Computed values

Within r2SCAN+rVV10, La6Bi3Te2Se in C2/m, #12 is found to have a nearest neighbours (La–Se) of 3.13 Å, a nearest neighbours (La–Bi) of 3.22 Å and a nearest neighbours (La–Te) of 3.25 Å.
Within DFT-r2SCAN, LiMgInMo3O12 in P-1 is found to have a field gradient Vzz (Li) of -0.103 ×10²¹ V/m², a field gradient's asymmetry (Li) of 0.72, a quadrupole coupling size (Li) of 0.099 MHz, a highest NQR line (Li) of 0.054 MHz, a field gradient Vzz (Mg) of 0.62 ×10²¹ V/m² and a field gradient's asymmetry (Mg) of 0.57.
Sr2MnHfS5 in Cmc21, #36 was studied in DFT-r2SCAN, where its Neel temperature equals 43 K, its mean field temperature equals 245 K, its Curie Weiss temperature equals -249 K, its magnon bandwidth equals 26 meV and its fastest magnon speed equals 16 km/s.
SrZnAsF in P4/nmm, #129 was studied in DFT-r2SCAN, where its hole mass (in the ab plane) equals 0.32 m_e.
Within r2SCAN+U, MnZrSnO6 in P42nm, #102 is found to have a bulk modulus of 216 GPa.
TiMoAuAl in Pmmm was studied in DFT-r2SCAN, where its mean Bader basin volume (Ti) equals 9.8 Å³, its mean Bader basin volume (Mo) equals 19.1 Å³, its mean Bader basin volume (Au) equals 24.2 Å³ and its mean Bader basin volume (Al) equals 9.2 Å³.
YPtSn3 in I4mm was studied in DFT-r2SCAN, where its volume equals 25.4 Å³ per atom.
Zr3VF15 in R-3c was studied in r2SCAN+U, where its formation energy equals -3.88 eV per atom.